When the (0001) surface of NbCo3 (R-3m) (14.4 Å film) is calculated with DFT (PBEsol), the mean density of states in a window of roughly ±0.2 eV centred on E$_{F}$ is 1.035 states/eV per atom, the spin polarization near E$_{F}$ is -25.21 % and the maximum atom-resolved spin moment is 1.073 μB. We ran DFT (PBEsol) on NbSeI (F-43m) and found that its enthalpy of formation is -0.88 eV per atom. We ran PBEsol+D3 on the (100) surface of InGa2As2Sb (Imm2) (8.4 Å film) and found that its computed lowest direct bandgap is 1.046 eV. We ran r2SCAN meta-GGA on neutral Vac$_\text{Ba}$ in FeLaBa$_{2}$O$_{6}$ (Fm-3m) (30-atom supercell, elemental reference states) (remark: not the ground state) and found that its defect formation energy is 8.87 eV. When TiW3 (R-3m) is calculated with PET-MAD-S 1.6 (machine-learned potential), the atomic volume is 16.0 A^3/atom. We ran r2SCAN meta-GGA on Ag$_{2}$Ba$_{2}$S$_{2}$Se(0 0 1) (C2/m) (film 17.8 angstroms in thickness) and found that its surface energy is 0.34 J m⁻². We ran optPBE-vdW on Ga$_{5}$InAs$_{3}$Sb$_{3}$ (Pm) and found that its computed HOMO-LUMO energy gap ΔE$_{HL}$ is 0.000 eV. When P substituting for Mo in MoO3-II (P21/m) (1 in 8) is calculated with r2SCAN+rVV10, the total spin moment m$_{s}$ of the cell is 1 μB and the maximum atom-resolved spin moment is 0.610 μB. When the (001) surface of MgCdO2 (Pmmn) (12.8 Å film) is calculated with HSE06 hybrid DFT, the IP is 5.51 eV. When MoGeSi (Fmm2) is calculated with DFT (PBEsol), the atomic volume is 14.0 A^3/atom. We ran DFT (PBEsol) on Hf$_{3}$Se$_{4}$ (C2/m) (remark: without LO-TO splitting) and found that its highest Γ-point phonon frequency is 232 1/cm. We ran r2SCAN meta-GGA on S$_\text{Cl}$ in a sheet of TeAsCl (1 in every 12 substituted) (remark: doubtful) and found that its WF is 5.35 eV. When PdAgZnIn (F-43m) is calculated with r2SCAN meta-GGA, the enthalpy of formation is -0.27 eV per atom. When the (10-10) surface of HfPdAs (P-62m) (17.2 Å film) is calculated with SevenNet-0 (machine-learned potential), the surface energy is 1.05 J m⁻². When a neutral B interstitial in Sc4Sb3Te (Cmmm) (32-atom cell, from the pure elements) is calculated with WC (remark: doubtful: it includes the strain energy of another functional's geometry), the defect formation energy is 2.24 eV. When Al$_{5}$Pd$_{2}$Ba(0 1 0) (Immm) (film 11.0 angstroms in thickness) is calculated with r2SCAN+SOC, the mean density of states in a window of roughly ±0.2 eV centred on E$_{F}$ is 0.404 states/eV per atom. When the (100) surface of TlAsSe3 (P21) (19.1 Å film) is calculated with HSE06 hybrid DFT (remark: doubtful: it includes the strain energy of another functional's geometry), the surface energy is 0.24 J m⁻². When Mo3RuCo2Si3 (P3m1) is calculated with HSE06 hybrid DFT (remark: doubtful: it includes the strain energy of another functional's geometry), the enthalpy of formation is 0.06 eV per atom. When B$_\text{O}$ (next to 1 Ru) in BiRu$_{2}$Ba$_{3}$O$_{9}$ (P-3m1) (1 in every 18 substituted) is calculated with HSE06 hybrid DFT (remark: doubtful: the cells may differ in a second way, such as a distortion that only some of them made, so their differences needn't come from the stated change), the ΔE$_{sub}$ is 4.34 eV. When aluminum orthoniobate(0 0 1) (P2/c) (film 4.9 angstroms in thickness) is calculated with HSE03 (remark: doubtful: it includes the strain energy of another functional's geometry), the surface energy is 1.20 J m⁻². When CrAsTe(1 0 0) (Pca2$_{1}$) (film 12.6 angstroms in thickness) is calculated with DFT-LDA, the IP is 4.98 eV. We ran r2SCAN meta-GGA on P incorporated on the O sublattice (site 4 of 4) in FO₄RbS (P1̄, no. 2) (site fraction 1/16) and found that its total spin moment m$_{s}$ of the cell is 1 μB and its maximum atom-resolved spin moment is 0.209 μB. We ran r2SCAN meta-GGA on V substituting for Te in gamma-TeO2 (P212121) (1 in 8) and found that its total spin moment m$_{s}$ of the cell is 1 μB. We ran WC on SrCa3Sn2O8 (Amm2) (remark: doubtful) and found that its harmonic mean of the directional hole effective masses is 1.273 m₀. We ran HSE06+D3(BJ) on N$_\text{O}$ in molybdenum oxide tetrachloride (I4) (1 in every 4 substituted) (remark: doubtful: it includes the strain energy of another functional's geometry) and found that its ΔE$_{sub}$ is 4.57 eV. We ran PET-OMat-S (machine-learned potential) on neutral Ba$_\text{i}$ in SrBaTe$_{2}$ (R-3m) (28-atom supercell, elemental reference states) and found that its defect formation energy is 2.62 eV. When a sheet of Bi2STeI2 (Pm) (3 layers) is calculated with HISS+SOC (remark: doubtful), the electron affinity (EA) is 6.47 eV. When SrPb2C3O9 (C2) is calculated with DFT (PBEsol), the atomic volume is 14.2 A^3/atom. We ran HSE06 hybrid DFT on Ga$_{2}$AgAu$_{2}$Sc(11-20) (P-3m1) (film 6.7 angstroms in thickness) and found that its mean density of states in a window of roughly ±0.2 eV centred on E$_{F}$ is 0.432 states/eV per atom. We ran DFT-LDA on neutral Vac$_\text{Pd}$ in pyrite-type palladium dinitride (48-atom supercell) and found that its computed HOMO-LUMO energy gap ΔE$_{HL}$ is 0.150 eV. When Nb6CuAs2 (P-62m) is calculated with MACE-MPA-0 (machine-learned potential) (remark: doubtful: the cell is unstable against strain in DFT), the bulk modulus is 175 GPa. When SrMgCu2Ga2 (P-3m1) is calculated with PET-MAD-S 1.6 (machine-learned potential), the G$_{VRH}$ is 37.85 GPa, the Young's modulus (Voigt–Reuss–Hill average) is 94.64 GPa, the elastic stiffness coefficient c$_{11}$ is 139.4 GPa, the elastic stiffness coefficient c$_{12}$ is 44.77 GPa, the elastic stiffness coefficient c$_{13}$ is 25.42 GPa and the elastic stiffness coefficient c$_{33}$ is 107.3 GPa.